InP (F-43m), in compression along [110], other stresses relaxed; r²SCAN (remark: not checked against measurements; approximate; only a few wavevectors were tested); ideal strength (true stress, limited by elastic instability): 15.3 GPa; nominal compressive strain at the onset of instability: 12.9 %
iridium (Fm-3m), in tension along [221], other stresses relaxed; r²SCAN (remark: not checked against measurements; approximate; only a few wavevectors were tested); ideal strength (true stress, limited by phonon instability): 31.6 GPa; relative elongation ΔL/L_0 at the first loss of stability: 7.2 %
rhodium (Fm-3m), in shear on (110) along [001], other stresses relaxed; r²SCAN (remark: not checked against measurements; run without spin, though a magnetic state lies lower at the highest stress; approximate; only a few wavevectors were tested); ideal strength (true stress, limited by phonon instability): 23.6 GPa; critical engineering shear strain γ_c for the first lattice instability: 13.6 %
WSi2 (I4/mmm), C11b structure, in shear on (010) along [100], other stresses relaxed; r²SCAN (remark: not checked against measurements; approximate; only a few wavevectors were tested); ideal strength (true stress, limited by phonon instability): 27.6 GPa; critical engineering shear strain γ_c for the first lattice instability: 14.4 %
ruthenium (P6_3/mmc), in uniaxial strain normal to (11-20), lateral lattice held; r²SCAN (remark: not checked against measurements; approximate; only a few wavevectors were tested); ideal strength (true stress, limited by phonon instability): 40.7 GPa; relative elongation ΔL/L_0 at the first loss of stability: 11.9 %
RuAl (Pm-3m), in tension along [211], other stresses relaxed; r²SCAN (remark: not checked against measurements; run without spin, though a magnetic state lies lower at the highest stress; approximate; only a few wavevectors were tested); ideal strength (true stress, limited by phonon instability): 25.1 GPa; relative elongation ΔL/L_0 at the first loss of stability: 13.6 %
copper (Fm-3m), in compression along [110], other stresses relaxed; r²SCAN (remark: not checked against measurements; approximate; only a few wavevectors were tested); ideal strength (true stress, limited by elastic instability): 16.2 GPa; nominal compressive strain at the onset of instability: 6.2 %
aluminum (Fm-3m), under a constant hydrostatic pressure of 8 GPa, in tension along [111], other stresses relaxed, stress and strain counted from the hydrostatic state; r²SCAN (remark: not checked against measurements; approximate; only a few wavevectors were tested); ideal strength (true stress, limited by phonon instability): 18.0 GPa; relative elongation ΔL/L_0 at the first loss of stability: 17.5 %
TiSi2 (Fddd), C54 structure, axes b < a < c, in tension along [011], other stresses relaxed; r²SCAN (remark: not checked against measurements; approximate; only a few wavevectors were tested); ideal strength (true stress, limited by elastic instability): 25.9 GPa; relative elongation ΔL/L_0 at the first loss of stability: 12.2 %